DFT results

compound; symmetry; case; method; theoretical band gap Eg [eV]
tetragonal Rh4InAl3; P4/mmm; biaxially strained by -3% in the (001) plane, cell otherwise fixed; GGA-PBEsol; 0.00